Computed values

Task: estimate the r2SCAN+SOC result for GeSb₂Se₂Te₂ (112̄0) [No. 166] (film thickness 8.5 Å) (remark: doubtful: it includes the strain energy of another functional's geometry).
Answer: surface energy per unit area 0.15 J/m²

Q: What does PBE give for the (001) surface of CoNiAs2 [Pnnm] (9.1 Å film)?
A: The surface energy per unit area is 1.03 J/m².

Q: What does r2SCAN+rVV10 give for NaCO₂ (001) [No. 14] (film thickness 15.6 Å) (remark: doubtful: it includes the strain energy of another functional's geometry)?
A: The surface energy per unit area is 2.01 J/m².

Task: estimate the optB88-vdW result for Bi₃SbSeTe₅ (010) [No. 8] (film thickness 8.6 Å) (remark: doubtful: it includes the strain energy of another functional's geometry).
Answer: surface energy per unit area 0.51 J/m²

Task: estimate the PBE+D3(BJ) result for MgCd₄Se₅ (100) [No. 119] (film thickness 4.3 Å) (remark: doubtful: it includes the strain energy of another functional's geometry).
Answer: surface energy per unit area 0.49 J/m²

Task: estimate the PBEsol result for the (110) surface of HfTiO₄ (hafnium titanate) [No. 26] (film thickness 10.7 Å).
Answer: surface energy per unit area 0.52 J/m²

Task: estimate the r2SCAN result for C40 niobium disilicide (0001) (film thickness 8.8 Å) (remark: doubtful: it includes the strain energy of another functional's geometry).
Answer: surface energy per unit area 2.34 J/m²

Task: estimate the BLYP result for the (10-10) surface of NiAs-type CrSe [P63/mmc] (6.5 Å film) (remark: not the ground state; doubtful: it includes the strain energy of another functional's geometry).
Answer: surface energy per unit area 0.24 J/m²

Q: What does PET-OMAD-S (machine-learned potential) give for marcasite-type osmium diphosphide (010) [No. 58] (film thickness 8.8 Å)?
A: The surface energy per unit area is 2.03 J/m².

Task: estimate the PET-MAD-S 1.6 (machine-learned potential) result for the (0001) surface of ThCd3 [P63/mmc] (9.8 Å film).
Answer: surface energy per unit area 1.06 J/m²

Q: What does PET-MAD-S 1.6 (machine-learned potential) give for Nb₂WRuN₃ (100) [No. 44] (film thickness 4.2 Å)?
A: The surface energy per unit area is 1.57 J/m².

Task: estimate the PET-MAD-S 1.6 (machine-learned potential) result for the (11-20) surface of GaBNSb [P3m1] (5.2 Å film).
Answer: surface energy per unit area 0.35 J/m²

Task: estimate the MACE-MPA-0 (machine-learned potential) result for Ga₂Al₂N₃P (112̄0) [No. 156] (film thickness 6.6 Å).
Answer: surface energy per unit area 0.98 J/m²

Q: What does PBE give for LiSbTe₂ (112̄0) [No. 166] (film thickness 8.5 Å) (remark: doubtful: it includes the strain energy of another functional's geometry)?
A: The surface energy per unit area is 0.22 J/m².

Q: What does PET-OMat-S+D3(BJ) (machine-learned potential) give for delafossite copper indium oxide (101̄0) (film thickness 4.8 Å)?
A: The surface energy per unit area is 1.55 J/m².

Task: estimate the rev-vdW-DF2 result for Ti₂CN (101̄0) [No. 166] (film thickness 4.3 Å) (remark: doubtful: it includes the strain energy of another functional's geometry).
Answer: surface energy per unit area 4.15 J/m²

Q: What does revPBE give for half-Heusler YAuPb (110) (film thickness 11.9 Å) (remark: doubtful: it includes the strain energy of another functional's geometry)?
A: The surface energy per unit area is 0.85 J/m².

Q: What does PET-OMat-S+D3(BJ) (machine-learned potential) give for HfZrNi₂Sn₂ (112̄0) [No. 160] (film thickness 6.5 Å)?
A: The surface energy per unit area is 2.25 J/m².

Q: What does PET-OMat-S+D3(BJ) (machine-learned potential) give for cubic titanium disulfide (001) [No. 227] (film thickness 12.0 Å)?
A: The surface energy per unit area is 0.69 J/m².

Q: What does PET-MAD-S 1.6 (machine-learned potential) give for TiMoAlC (112̄0) [No. 164] (film thickness 4.5 Å)?
A: The surface energy per unit area is 2.63 J/m².

Task: estimate the PET-OMAD-S+D3(BJ) (machine-learned potential) result for the (11-20) surface of Hg5SSe2Te2 [R3m] (6.6 Å film).
Answer: surface energy per unit area 0.39 J/m²

Task: estimate the WC result for cubic aluminum phosphide (110) (film thickness 17.5 Å) (remark: doubtful: it includes the strain energy of another functional's geometry).
Answer: surface energy per unit area 1.05 J/m²

Task: estimate the r2SCAN+D3(BJ) result for the (11-20) surface of beta-MoSi2 [P6222] (6.1 Å film).
Answer: surface energy per unit area 2.70 J/m²

Task: estimate the PBEsol result for the (001) surface of hydrophilite (calcium chloride) (film thickness 10.3 Å).
Answer: surface energy per unit area 0.43 J/m²